PBE predicts that monoclinic Mn₃Sb₂Te₂ (#12) has a density of 6.94 g/cc, an energy above the lowest-energy combination of other phases of 18 meV atom⁻¹, a cohesive energy E_c of 3.21 eV/atom and a Fermi-level density of states of 0.47 per eV per atom.
r2SCAN gives triclinic Mg₄S₉ (#1) a magnetic moment of 0.00 μB per atom.
r²SCAN+U+rVV10 predicts that tetragonal RbCoO₂ (#122) has a density of 4.66 g/cc and an energy above the lowest-energy combination of other phases of -15 meV atom⁻¹. Experimentally, RbCoO2 (orthorhombic, Pbca) has a density of 4.46 g/cm³ (powder, directly measured, not X-ray density).
r2SCAN predicts that Ba2BeBiN (Cmcm) has an average volume per atom of 37.6 Å³ per atom.
r²SCAN+rVV10 gives tetragonal MnGa₂ (#123) an average volume per atom of 14.8 Å³ per atom.
r²SCAN+U+rVV10 gives rhombohedral MnBO₃ (#148) a magnetic moment of 0.80 μB per atom.
r2SCAN predicts that cubic CoTi₂S₄ (#227) has a density of 3.72 g/cc, an energy above the lowest-energy combination of other phases of 30 meV atom⁻¹, a cohesive energy E_c of 5.01 eV/atom and a Fermi-level density of states of 0.42 per eV per atom.
r2SCAN gives hexagonal SrCuSb (#194) a density of 5.79 g/cc, an energy above the lowest-energy combination of other phases of -55 meV atom⁻¹ and a cohesive energy E_c of 3.58 eV/atom.
HSE06 predicts that tetragonal Th(AsO₄)Cl (#129) has a calculated band gap of 6.54 eV.
r2SCAN gives LiZn2AlS4 (P-42m) a ΔH_f of -1.21 eV/atom.
r2SCAN gives hexagonal Nb₅Al₃B (#193) an average volume per atom of 15.9 Å³ per atom.
r²SCAN+rVV10 gives monoclinic In(TeO₃)Cl (#14) a ΔH_f of -1.47 eV/atom.
HSE06 predicts that orthorhombic AcTh₂PS₄ (#33) has a calculated minimum vertical gap between the valence and conduction bands of 1.31 eV and a calculated E_g^SOC of 1.26 eV.
r2SCAN gives orthorhombic lithium metaborate (010) (#33) a depth of the valence band maximum below the vacuum level in semilocal DFT of 7.17 eV and a semilocal EA of -1.68 eV.
r2SCAN predicts that Sr3PbN (Pm-3m) has a ΔH_f of -0.76 eV/atom.
HSE06 gives lithium strontium aluminum fluoride (LiSAF) a calculated band gap of 9.75 eV. Measurements on LiSrAlF6 (P-31c) find an optical gap of 10.4 eV (optical absorption edge).
r2SCAN gives trigonal NaLi₂ScS₃ (#156) a magnetic moment of 0.00 μB per atom.
r²SCAN+D4 gives monoclinic SbBrCl₈ (#5) a ΔH_f of -0.54 eV/atom.
r²SCAN+rVV10 gives NbMo3Mn3 (P-6m2) a ΔH_f of 0.06 eV/atom.
r2SCAN predicts that NdMn6GaGe5 (Amm2) has a density of 7.16 g/cc, an energy above the lowest-energy combination of other phases of 76 meV atom⁻¹ and a Fermi-level density of states of 0.39 per eV per atom.
r2SCAN gives rhombohedral caesium dichloroiodide (#166) a magnetic moment of 0.00 μB per atom.
PBE0 predicts that LaF3 (P63/m) has a magnetic moment of 0.00 μB per atom.
r²SCAN+U+rVV10 predicts that cubic tungsten trichloride (#221) has a calculated minimum vertical gap between the valence and conduction bands of 2.34 eV.
r²SCAN+rVV10 predicts that monoclinic manganese thiophosphate (#12) has a density of 2.96 g/cc, an energy above the lowest-energy combination of other phases of -92 meV atom⁻¹ and a cohesive energy E_c of 3.92 eV/atom.